1. NiPtSi<sub>2</sub> (#31): HSE06 density of states within about 0.2 eV of the Fermi energy 0.201 states/eV per atom
2. Cd<sub>2</sub>HN (#166): vdW-DF3-opt1 density of states within about 0.2 eV of the Fermi energy 0.249 states/eV per atom, average v<sub>F</sub> 3.235 10⁵ m/s
3. Hf<sub>2</sub>O (#164), at the lattice parameters of Ti<sub>2</sub>O: N12 density of states within about 0.2 eV of the Fermi energy 0.215 states/eV per atom, average v<sub>F</sub> 6.647 10⁵ m/s
4. PSrY<sub>2</sub> (#166), at the lattice parameters of CaY<sub>2</sub>P: HISS+SOC density of states within about 0.2 eV of the Fermi energy 0.813 states/eV per atom, average v<sub>F</sub> 2.861 10⁵ m/s
5. TiRu2RhAl2 (Cmmm), +2.4% uniaxial strain along [010]: HSE06 density of states within about 0.2 eV of the Fermi energy 0.240 states/eV per atom, energy relative to the unstrained structure 7.241 meV atom⁻¹, applied uniaxial stress (σ > 0 for tension) 7.208 GPa
6. hcp Ag (P63/mmc), +2% biaxial strain in the (11-20) plane, other dimensions held: r²SCAN density of states within about 0.2 eV of the Fermi energy 0.269 states/eV per atom, average v<sub>F</sub> 14.39 10⁵ m/s, energy relative to the unstrained structure 8.889 meV atom⁻¹, mean in-plane stress (negative in compression) 4.008 GPa
7. TiPtPdZn (I-4m2), on the lattice of ScPtPdZn: BLYP density of states within about 0.2 eV of the Fermi energy 0.855 states/eV per atom, average v<sub>F</sub> 2.012 10⁵ m/s
8. CuIr<sub>2</sub>Zn<sub>3</sub> (#65), at the lattice parameters of Ir<sub>2</sub>AuZn<sub>3</sub>: PBEsol density of states within about 0.2 eV of the Fermi energy 0.210 states/eV per atom
9. AlIrTa (#74): rev-vdW-DF2 density of states within about 0.2 eV of the Fermi energy 0.900 states/eV per atom
10. omega-iron (#191): PBEsol (remark: doubtful) density of states within about 0.2 eV of the Fermi energy 1.071 states/eV per atom, average v<sub>F</sub> 2.886 10⁵ m/s, DOS spin polarization near E<sub>F</sub> 27.32 %, max. atomic spin moment m<sub>s</sub> 1.323 Bohr magnetons [experimental value: Fe (γ, Fm-3m): ordered moment 0.7 μB (for Fe, neutron diffraction)]
11. LaSiZn (#194): TM density of states within about 0.2 eV of the Fermi energy 0.732 states/eV per atom
12. AlAs<sub>2</sub>Ga<sub>2</sub>InN<sub>2</sub> (#8): PBEsol density of states within about 0.2 eV of the Fermi energy 0.124 states/eV per atom, G<sub>VRH</sub> 46.17 GPa, VRH Young's modulus 120.3 GPa, Hill-averaged Poisson ratio 0.303, polycrystalline longitudinal sound velocity 5.397 km s⁻¹, v<sub>t</sub> (polycrystal) 2.868 km s⁻¹
13. TiNbSi3C5 (P3m1): LDA density of states within about 0.2 eV of the Fermi energy 0.419 states/eV per atom
14. NiAsTe (Pmn21), on the lattice of NiAsSe: LDA density of states within about 0.2 eV of the Fermi energy 0.445 states/eV per atom
15. Cu<sub>2</sub>HfSi<sub>2</sub> (#139): revTPSS density of states within about 0.2 eV of the Fermi energy 0.263 states/eV per atom
16. Mn<sub>2</sub>S<sub>4</sub>Sn (#65): PBEsol density of states within about 0.2 eV of the Fermi energy 0.121 states/eV per atom, max. atomic spin moment m<sub>s</sub> 4.102 Bohr magnetons
17. VMo3 (Fm-3m), on the lattice of VCr3: vdW-DF2 density of states within about 0.2 eV of the Fermi energy 0.518 states/eV per atom, average v<sub>F</sub> 7.224 10⁵ m/s
18. ScHf2N3 (Immm): PBEsol density of states within about 0.2 eV of the Fermi energy 0.249 states/eV per atom, G<sub>VRH</sub> 184.9 GPa, VRH Young's modulus 448.8 GPa, polarization-averaged intraband plasma energy 7.468 eV, bulk resistivity × MFP, directional mean 8.946 10⁻¹⁶ Ω m², Hill-averaged Poisson ratio 0.214
19. CaGe<sub>2</sub>Y (#38): r²SCAN density of states within about 0.2 eV of the Fermi energy 0.530 states/eV per atom, average v<sub>F</sub> 3.833 10⁵ m/s, polarization-averaged intraband plasma energy 3.338 eV, bulk resistivity × MFP, directional mean 20.16 10⁻¹⁶ Ω m²
20. Al<sub>2</sub>IrPt (#119): HSE06 density of states within about 0.2 eV of the Fermi energy 0.344 states/eV per atom, average v<sub>F</sub> 6.507 10⁵ m/s
21. AlB2-type magnesium diboride (#191): mBEEF density of states within about 0.2 eV of the Fermi energy 0.216 states/eV per atom, average v<sub>F</sub> 8.588 10⁵ m/s
22. LaInGaSn (Pmmm): r²SCAN density of states within about 0.2 eV of the Fermi energy 0.464 states/eV per atom, polarization-averaged intraband plasma energy 5.962 eV, bulk resistivity × MFP, directional mean 13.36 10⁻¹⁶ Ω m²
23. Ag<sub>3</sub>Ge (#221): WC density of states within about 0.2 eV of the Fermi energy 0.315 states/eV per atom, average v<sub>F</sub> 10.45 10⁵ m/s
24. AgCu<sub>2</sub>Ti (#225): PBEsol density of states within about 0.2 eV of the Fermi energy 0.743 states/eV per atom, average v<sub>F</sub> 3.450 10⁵ m/s, G<sub>VRH</sub> 45.98 GPa, VRH Young's modulus 125.2 GPa, polarization-averaged intraband plasma energy 4.230 eV, bulk resistivity × MFP, directional mean 10.79 10⁻¹⁶ Ω m²